With DFT-r2SCAN, we obtain for BaRu2H6 (P41212) a total magnetic moment per atom of 0.0 μB/atom.
With DFT-r2SCAN, we obtain for the (1 1 1) HfSnTe₃ surface (Fddd) a surface energy σ of 0.2 J m-2.
Calculations on the (101) surface of InPb2Bi (P4/mmm) with r2SCAN+rVV10 yield an E_vac − E_F of 3.9 eV.
With r2SCAN, with independent particles, we obtain for TiTaReOs (R-3m) an extinction coefficient k of the film at 365 nm of 3.40 and a thin-film refractive index (n) at λ = 365 nm of 3.85.
Calculations on manganese ditelluride (P-3m1) with DFT-r2SCAN yield a formation enthalpy of -0.4 eV per atom. As measured, MnTe2 (Pa-3) has a formation enthalpy of -125.6 kJ/mol.
Calculations on Ra3Bi4O12 (Cmmm) with DFT-PBEsol yield an atomic volume of 17 Å^3/atom.
With DFT-r2SCAN, we obtain for Ni₂Te₃O₈ (C2/c) a modulus of elasticity in shear of 39 GPa and an E of 95 GPa.
With DFT-HSE06, we obtain for cubic nickel diphosphide a formation enthalpy of -0.4 eV per atom. Measurements on NiP2 (C2/c) find a formation enthalpy of -0.4467 eV/atom (298 K, relative to white phosphorus).
Calculations on As₂Te₂Se (P2₁/c) (temperature: 300) with derived from AMSET without the carriers' screening of phonons (r2SCAN's bands fitted to HSE06's, with spin-orbit coupling), and from the phonons' Boltzmann equation (r2SCAN+rVV10) yield a peak n-type ZT at 600 K with the lattice thermal conductivity scaled from 300 K of 1.31.
Calculations on rock salt scandium monoarsenide (Fm-3m) with DFT-r2SCAN yield a density of 4.84 g/cc, an energy relative to competing phases of -409 meV/atom and a density of states at the Fermi level of 0.11 per eV per atom.
With a photodiode's simulation (drift-diffusion from r2SCAN+rVV10 and HSE06, with an input set by hand), we obtain for rock salt barium monoselenide (wavelength: 355, thickness: 2000, diameter: 80, bias: 5, gap: HSE06, bands: semilocal, electron mobility: 42, hole mobility: 22, shift: 0.59) (remark: with an input set by hand) a photodiode cut-off frequency of 3.19 GHz, a QE at 355 nm of 99 %, an efficiency-bandwidth product of 3.16 GHz and a saturation photocurrent density of 388.2 A/cm².
Calculations on Ni₂Pd₃ (P4/m) with DFT-r2SCAN yield a site magnetic moment (max.) of 1.02 μ_B, a saturation magnetisation μ_0M_s of 0.49 T, an absolute DOS spin polarization at E_F of 80 % and a ferromagnetic stabilization energy relative to the lowest competing magnetic order of 17 meV per magnetic atom.
With DFT-r2SCAN, we obtain for LuYCu₂O₄ (P-3m1) a modulus of elasticity in shear of 38 GPa and an E of 103 GPa.
With AMSET (r2SCAN's bands fitted to HSE06's, with spin-orbit coupling), we obtain for orthorhombic beryllium silicon nitride (temperature: 300, bands: hse06, carriers: holes, doping: 19) a polar optical phonon scattering rate of holes in the pure crystal at 300 K of 6.0 per ps and a thermoelectric power from AMSET for 10¹⁹ holes/cm³ at 300 K of 436 uV/K.
Calculations on CsKHgGe (Ama2) with DFT-HSE06 yield a calculated smallest valence-to-conduction band separation at the same k-point of 0.95 eV.
With DFT-PBEsol, we obtain for TiV2C3 (P-3m1) a total magnetic moment per atom of 0.0 μB/atom.
Calculations on Al₆As₄O₁₅ (P-1) (temperature: 300) with DFT-r2SCAN yield a r2SCAN BTE lattice thermal conductivity along c at 300 K of 6.26 W/(m·K).
Calculations on WMoO₆ (R-3) with r2SCAN+U yield an ion-clamped dielectric constant of 8.88, a min. optical phonon freq. of -340 cm^-1, an ω_max(Γ) with LO–TO splitting of 1033 cm^-1, a maximum principal refractive index n_max of 3.03 and a largest principal Born effective charge of W of 13.40 e.
Calculations on Fe₃Al₂Si₃ (P-1) (temperature: 300) with DFT-HSE06 yield a phonon thermal conductivity in the direction of highest conductivity at 300 K from HSE06 Boltzmann transport calculations of 15.30 W/(m·K), an average lattice thermal conductivity without isotope scattering at 300 K from the Boltzmann transport equation using HSE06 of 13.96 W/(m·K), a four-phonon scattering fraction for heat-carrying phonons at 300 K (BTE, HSE06) of 3.2 %, a mean free path above which phonons carry half of the heat at 300 K (Boltzmann transport, HSE06) of 55.7 nm, a 300 K lattice thermal conductivity (LTC) along a from the Peierls–Boltzmann equation using HSE06 of 13.20 W/(m·K) and a BTE-calculated LTC along the b axis at 300 K using HSE06 of 14.42 W/(m·K).
With r2SCAN+rVV10, we obtain for Bi₂O₂(TeO₃) (Cmce) a density of 8.06 g/cc, an energy relative to competing phases of 14 meV/atom and a cohesive energy (E_coh) of 4.04 eV per atom. Measurements on Bi2O2(TeO3) (smirnite, Aem2) find a density of 7.78 g/cm³ (specific gravity).
Calculations on AgCu₂TaSe₄ (P-42m) (temperature: 300, mass of: Ag, mass: 6.9) with Boltzmann equation in PET-MAD, on a structure that the potential relaxed and DFT didn't, with Ag's mass set to 6.9 yield a wave-like tunneling fraction of κ_L at 300 K from the Boltzmann transport equation with a machine learning potential and one element's atomic mass altered of 2.01 %, a relative contribution of four-phonon processes to the scattering of heat-carrying modes at 300 K, from the Boltzmann transport equation with a machine-learned potential and one element's atomic mass modified of 30.9 %, a κ-weighted median phonon MFP at 300 K with mass substitution on one element (Boltzmann transport, ML force field) of 83.4 nm, an a-axis lattice thermal conductivity at 300 K (BTE, machine-learned potential, atomic mass of one element modified) of 4.00 W/(m·K), a b-axis lattice thermal conductivity κ_lat at 300 K with mass substitution on one element (machine-learned interatomic potential, phonon BTE) of 4.00 W/(m·K) and a MLIP-based κ_ph parallel to c at 300 K from the Peierls–Boltzmann equation, with one element assigned a different atomic mass of 2.50 W/(m·K).
With DFT-r2SCAN, we obtain for La₉ScAl₄S₂₁ (R3) a total magnetic moment per atom of 0.0 μB/atom.
With G0W0 with spin-orbit coupling, we obtain for Sn₈Si₄TeSe₅S₁₀ (P1) a calculated E_g of 2.3 eV.
Calculations on Ag3Sn2Si3P6 (I-43m) with DFT-r2SCAN yield a bulk elastic modulus of 76 GPa.
Calculations on Pd₅TlGe (P4/mmm) with DFT-r2SCAN yield a density of 11.67 g/cc, an energy relative to competing phases of -8 meV/atom, a cohesive energy (E_coh) of 4.15 eV per atom and a density of states at the Fermi level of 0.34 per eV per atom.
With r2SCAN+rVV10, we obtain for PbSn9O20 (P2/m) a modulus of elasticity in shear of 92 GPa and an E of 240 GPa.
With DFT-r2SCAN, we obtain for bismuth scandium oxide (R3c) a calculated E_g of 3.6 eV.
Calculations on Tl₂HfSi₃O₉ (P6₃/m) with DD-r2SCANH with spin-orbit coupling yield a calculated E_g of 5.6 eV.
Calculations on the (1 0 1) LuYCo₄ surface (Immm) with DFT-r2SCAN yield a surface energy σ of 1.9 J m-2.
Calculations on CuPtO2 (Pmna) (temperature: 300) with r2SCAN+U (remark: without scattering by spins) yield a phonon thermal conductivity κ_ph in the direction where it is highest, from the Boltzmann equation with r2SCAN+U at 300 K of 57.97 W/(m·K), a r2SCAN+U BTE mean phonon thermal conductivity at 300 K neglecting phonon-isotope scattering of 52.67 W/(m·K), a r2SCAN+U phonon thermal conductivity in the a direction at 300 K from Boltzmann transport theory of 57.97 W/(m·K), a b-axis κ_L at 300 K from the phonon BTE with r2SCAN+U of 41.61 W/(m·K) and a r²SCAN+U Boltzmann transport lattice thermal conductivity κ_lat along [001] at 300 K of 55.08 W/(m·K).
Calculations on CuMg2AlTe4 (I-42m) with DFT-HSE06 yield a calculated E_g of 2.5 eV.
Calculations on the (2 0 1) hafnium(IV) oxide surface (Pa-3) with DFT-r2SCAN (remark: perhaps lowered by a distortion) yield a surface energy σ of 1.3 J m-2.